Crystal & Space group & System & experimental value & Theory & Remark & Result \\
\hline
CaSr2BaS4 & P2/m, No. 10 & - & - & DFT-PBEsol & - & lowest optical phonon frequency at Γ (imaginary shown as negative) 79.22 cm^-1; average high-frequency dielectric constant 5.008; average lattice thermal conductivity at 300 K 4.589 W/(m K); average lattice thermal conductivity of the isotopically pure crystal at 300 K 4.618 W/(m K); zero-frequency electronic refractive index (directional average) 2.238 \\
Mg6NPSb2 & Fm-3m, No. 225 & using the Mg6NPBi2 cell parameters & - & WC & - & calculated direct band gap 0.716 eV \\
iron disilicide (FeSi2) & Fm-3m, No. 225 & (001) biaxial strain, ε = +1.2% & unstrained FeSi2 (β, orthorhombic, Cmce): band gap 0.87 eV (298 K, direct) & WC & - & calculated band gap 0.00 eV \\
CaCs2H2F2 & I4/mmm, No. 139 & under an applied pressure of 2 GPa & - & DFT-r2SCAN & - & lowest optical phonon frequency at Γ (imaginary shown as negative) 55.66 cm^-1; average high-frequency dielectric constant 2.738; zero-frequency electronic refractive index (directional average) 1.655; birefringence (ne − no) -0.010 \\
Cd2SrO3 & Immm, No. 71 & - & - & MACE-MPA-0+D3(BJ) (machine-learned potential) & - & G_Hill 39.62 GPa; polycrystalline Young's modulus (Hill) 104.5 GPa; Poisson's ratio (Voigt–Reuss–Hill average) 0.319; longitudinal sound speed in the polycrystalline material 4.733 km s⁻¹; transverse sound velocity vt of the polycrystalline aggregate 2.441 km s⁻¹; Debye temperature from elastic wave velocities 329.9 K \\
SnGe8Si3 & Pmm2, No. 25 & - & - & PET-MAD-S 1.6 (machine-learned potential) & - & bulk modulus K 67 GPa \\
CaRbCsH4 & I4mm, No. 107 & - & - & DFT-r2SCAN & - & cell volume per atom 22.4 Å³/atom \\
AlPt & P4/nmm, No. 129 & - & AlPt (P213): formation enthalpy -47.95 kcal/mol (298 K) & DFT-PBEsol & - & enthalpy of formation -0.96 eV atom⁻¹ \\
cotunnite-type SnCl2 & Pnma & - & band gap 3.9 eV & DFT-HSE06 & - & calculated direct band gap 4.265 eV \\
Ir4PtAl5 & P4/mmm & - & - & rSCAN & doubtful: it includes the strain energy of another functional's geometry & enthalpy of formation -1.04 eV atom⁻¹ \\
AlGaZnS2O2 & C2, No. 5 & - & - & HISS & - & longitudinal sound speed in the polycrystalline material 5.881 km s⁻¹; transverse sound velocity vt of the polycrystalline aggregate 3.235 km s⁻¹; Debye temperature from elastic wave velocities 423.0 K \\
CuMo7 & P4/mmm, No. 123 & - & - & MACE-MPA-0 (machine-learned potential) & - & enthalpy of formation 0.15 eV atom⁻¹ \\